First-principles data

[r2SCAN] NiPdTe (Pnma): formation energy = -0.24 eV per atom
[r2SCAN] CaP5 (P2_1/m): volume = 20.7 Å³ per atom
[PBE] ThSi2-type barium digermanide (I4_1/amd): net magnetic moment = 0.00 μB per atom
[r2SCAN] CaMg2Au (Cmcm): width of the hyperbolic range of photon energy = 0.00 eV, chroma C* = 7, lightness L* = 84, redness a* = 6, yellowness b* = -4, least plasma energy over polarisations = 3.82 eV
[r2SCAN] LuBeF5 (P4/n): static dielectric constant = 6.1
[r2SCAN] TiTcAl6 (P4/mmm): volume = 15.0 Å³ per atom
[r2SCAN+rVV10] BaSr2GaS4Cl (I4/mcm): density = 4.12 g/cm³, energy above competing phases = -18 meV/atom, cohesive energy = 4.71 eV/atom
[r2SCAN] V2H (C222): density = 5.88 g/cm³, cohesive energy = 4.08 eV/atom, states at Fermi level = 0.668 per eV per atom
[r2SCAN] Sc3PtBe3Si2 (P-62m): resistivity at 300 K = 32.0 μΩ cm
[r2SCAN] Li2NbSbO6 (C2): density = 4.58 g/cm³, energy above competing phases = 80 meV/atom, cohesive energy = 5.16 eV/atom
[r2SCAN] CdInBr3 (Pm-3m): calculated band gap = 1.52 eV
[r2SCAN+U] 2H-strontium nickelate: calculated least direct gap = 1.94 eV
[HSE06] KNa(NO2)2 (Pmm2): calculated least direct gap = 4.34 eV
[r2SCAN+rVV10] Cs3YF6 (I4/mmm): lowest optical vibration at Γ = -125 cm⁻¹, highest vibration at Γ, with the longitudinal shift = 504 cm⁻¹
[HSE06] RaPb2F6 (Immm): calculated band gap = 5.76 eV
[HSE06] Tm2PtO2Se2Cl2 (P-3m1) (remark: 4f levels left out): calculated band gap = 2.01 eV